## La₂ScAlO₆ [R3̄]
r²SCAN results
remark: doubtful: the cell and its end members may not have kept one structure
mixing energy relative to LaAlO₃ and LaScO₃ in the R3̄c structure: 9.894 meV per atom